one Ne atom on free-standing monolayer 1H-MoS2 with O in place of one S of the upper face | transition-state theory on HSE06-D3(BJ) on r2SCAN+rVV10 geometries (remark: not checked against measurements; bonds of the sheet break open; new bonds form within the sheet; assumes that the spin changes freely; rough, by a factor of ten or more; no tunnelling) | log10 of the rate of crossing the barrier through the sheet in s⁻¹ (per opening, from the gas at 1 bar, 25 °C): -134.5 | log10 of the rate of crossing the barrier through the sheet in s⁻¹ (per opening, from the gas at 1 bar, 400 °C): -56.1
one CH4 molecule on free-standing monolayer h-BN with a ten-atom hole (two fused rings) whose 8 rim atoms each carry one H, the relaxed defect's two sides differ, and one is called the upper | transition-state theory on rev-vdW-DF2 on r2SCAN+rVV10 geometries (remark: not checked against measurements; rough, by a factor of ten or more; no tunnelling) | log10 of the rate of crossing the barrier through the sheet in s⁻¹ (per opening, from the gas at 1 bar, 25 °C): 0.4 | log10 of the rate of crossing the barrier through the sheet in s⁻¹ (per opening, from the gas at 1 bar, 400 °C): 3.9
one H2S molecule on free-standing graphene with a six-atom hole (one ring) whose 6 rim atoms are replaced by N | transition-state theory on rev-vdW-DF2 on r2SCAN+rVV10 geometries (remark: not checked against measurements; assumes that the spin changes freely; the molecule can also react with the sheet; rough, by a factor of ten or more; no tunnelling) | log10 of the rate of crossing the barrier through the sheet in s⁻¹ (per opening, from the gas at 1 bar, 25 °C): -7.9 | log10 of the rate of crossing the barrier through the sheet in s⁻¹ (per opening, from the gas at 1 bar, 400 °C): -0.7
one Kr atom on free-standing monolayer h-BN with a triangular nine-atom hole (six B and three N) whose 9 rim atoms each carry one H | transition-state theory on HSE06-D3(BJ) on r2SCAN+rVV10 geometries (remark: not checked against measurements; rough, by a factor of ten or more; no tunnelling) | log10 of the rate of crossing the barrier through the sheet in s⁻¹ (per opening, from the gas at 1 bar, 25 °C): 2.9 | log10 of the rate of crossing the barrier through the sheet in s⁻¹ (per opening, from the gas at 1 bar, 400 °C): 4.9
one Ar atom on free-standing pristine graphene | transition-state theory on rev-vdW-DF2 on r2SCAN+rVV10 geometries (remark: not checked against measurements; bonds of the sheet break open; rough, by a factor of ten or more; no tunnelling) | log10 of the rate of crossing the barrier through the sheet in s⁻¹ (per opening, from the gas at 1 bar, 25 °C): -297.9 | log10 of the rate of crossing the barrier through the sheet in s⁻¹ (per opening, from the gas at 1 bar, 400 °C): -128.8
one He atom on free-standing monolayer h-BN with a triangular nine-atom hole (six B and three N) whose 9 rim atoms each carry one H | transition-state theory on rev-vdW-DF2 on r2SCAN+rVV10 geometries (remark: not checked against measurements; rough, by a factor of ten or more; no tunnelling) | log10 of the rate of crossing the barrier through the sheet in s⁻¹ (per opening, from the gas at 1 bar, 25 °C): 7.8 | log10 of the rate of crossing the barrier through the sheet in s⁻¹ (per opening, from the gas at 1 bar, 400 °C): 8.0
one Xe atom on free-standing monolayer h-BN with a triangular nine-atom hole (six B and three N) whose 9 rim atoms each carry one H | transition-state theory on r2SCAN+rVV10 (remark: not checked against measurements; rough, by a factor of ten or more; no tunnelling) | log10 of the rate of crossing the barrier through the sheet in s⁻¹ (per opening, from the gas at 1 bar, 25 °C): -0.4 | log10 of the prefactor for crossing the barrier through the sheet in s⁻¹ (per opening, from the gas at 1 bar, 25 °C): 5.8 | log10 of the rate of crossing the barrier through the sheet in s⁻¹ (per opening, from the gas at 1 bar, 400 °C): 3.2 | log10 of the prefactor for crossing the barrier through the sheet in s⁻¹ (per opening, from the gas at 1 bar, 400 °C): 6.0
H/V_C-graphene (one H atom, single vacancy, free-standing sheet) | transition-state theory on HSE06-D3(BJ) on r2SCAN+rVV10 geometries (remark: not checked against measurements; only between two bound sites, not for getting free; leaving the opening costs more; rough, by a factor of ten or more; no tunnelling) | log10 of the rate of crossing the barrier through the sheet in s⁻¹ (from where it lands, 25 °C): 5.4 | log10 of the rate of crossing the barrier through the sheet in s⁻¹ (from where it lands, 400 °C): 9.8